Simulation summary

V4Si3Ge [R3, #146] / LAK (remark: doubtful: it includes the strain energy of another functional's geometry) / mixing enthalpy with respect to P213 VGe and P213 VSi: 7.747 meV atom⁻¹
CsZn4BiAs2 [P4/mmm, #123], uniaxial [001] strain of -1% / r2SCAN / lowest zone-center optical phonon frequency (negative if imaginary): -42.48 cm^-1
Mg4SO3 [Amm2, #38] / HSE06 / formation energy per atom: -2.3 eV/atom
Ta4Cr3 [I4/mmm] / MACE-MPA-0 (machine-learned potential) / atomic volume: 15 Å3/atom
Ti2AgIn [P4/mmm, #123] / MS-PBEl / calculated bandgap energy: 0.0 eV
γ-Ge3N4 [Fd-3m, #227] / HSE06 / calculated bandgap energy: 3.5 eV
Ni4N [Pm-3m, #221], ε_biax = +2.4% in the (001) plane, all other strains zero / SCAN (remark: doubtful: the cells may be in different spin or electronic states, so their differences needn't come from the stated change) / D(E) averaged from about 0.2 eV below to about 0.2 eV above E_F: 1.289 states/eV per atom / near-E_F spin polarization: -57.80 % / largest local spin magnetic moment μ_spin: 0.853 Bohr magnetons
TiTe3 [Cmcm, #63] / r2SCAN+D3(BJ) / lowest zone-center optical phonon frequency (negative if imaginary): 12.02 cm^-1
MnFe2Ni [P4/mmm, #123], under an applied pressure of 2.5 GPa / PBEsol (remark: doubtful) / atomic volume: 11 Å3/atom
MoSnS2Se2 [P-6m2] / MS2 / D(E) averaged from about 0.2 eV below to about 0.2 eV above E_F: 0.311 states/eV per atom
VPd7 [I4/mmm], -1% uniaxial strain along [110] / r2SCAN / atomic volume: 15 Å3/atom
Cr3MoRu2 [R-3m, #166] / HSE12s / D(E) averaged from about 0.4 eV below to about 0.4 eV above E_F: 0.663 states/eV per atom / G_Hill: 127.3 GPa / aggregate Young's modulus Y (VRH): 334.3 GPa / frequency of the highest optical mode at Γ in the computed cell: 388.0 cm^-1 / mixing enthalpy with respect to Fd-3m Cr2Ru and Fd-3m Mo2Ru: -5.070 meV atom⁻¹ / Poisson's ratio (Voigt–Reuss–Hill average): 0.313